formula & space group & theory & remark & magnetization M [μB per atom] & measured \\
\hline
TiNbN$_{2}$ & R$\bar{3}$m & r2SCAN & - & 0.00 & - \\
YAuSCl$_{2}$ & Pnma & r2SCAN & - & 0.00 & - \\
NbMo$_{3}$Re$_{3}$ & P$\bar{6}$m2 & r²SCAN+rVV10 & - & 0.00 & - \\
Sm$_{2}$MnSbO$_{7}$ & Imma & r²SCAN+U & 4f moments left out; the magnetic order is undecided & 0.00 & - \\
Na$_{2}$Fe$_{2}$MoO$_{5}$ & P2$_{1}$ & r²SCAN+U & - & 0.00 & - \\
NdMgAg$_{2}$ & Fm$\bar{3}$m & PBE & 4f moments left out & 0.00 & - \\
Sb2O3 & Iba2 & r²SCAN+rVV10 & - & 0.00 & - \\
Mn4Nb2O13 & C2/m & r2SCAN & - & 0.00 & - \\
GdIr$_{2}$ & Fd$\bar{3}$m & r2SCAN & - & 2.35 & saturation moment per atom = 2.28 μB (cubic Laves) \\
Mn$_{2}$Ni$_{2}$P$_{2}$O & I4/mmm & r²SCAN+rVV10 & - & 0.00 & - \\
Cs2PoBr6 & Fm-3m & r²SCANh & - & 0.00 & - \\
LuScFe$_{3}$Co & P2$_{1}$3 & r2SCAN & - & 1.13 & - \\
zircon-type BiVO$_{4}$ & - & r2SCAN & - & 0.00 & - \\
Cu2CdSnTe4 & I-42m & r2SCAN & - & 0.00 & - \\
CaHfF$_{6}$ & Fm$\bar{3}$m & PBE & - & 0.00 & - \\
Ac$_{2}$MgFeO$_{6}$ & C2/m & r²SCAN+U & - & 0.40 & - \\
MgCdTe2 & I-42d & PBE & - & 0.00 & - \\
post-perovskite CaPtO$_{3}$ & - & r2SCAN & - & 0.00 & - \\
Gd$_{2}$Cu$_{6}$P$_{5}$ & I4/mmm & r2SCAN & the magnetic order is undecided & 1.08 & - \\
Zn4Ni2GeO8 & I4/mmm & PBEsol & - & 0.00 & - \\
cubic RuSe$_{2}$ & - & PBE & - & 0.00 & - \\
NaCrOS & I4$_{1}$md & r2SCAN & - & 0.75 & - \\
Hf$_{4}$ReOs$_{4}$Sn & R$\bar{3}$m & r2SCAN & - & 0.00 & - \\
Cs$_{7}$KPdP & Pm & r2SCAN & - & 0.00 & - \\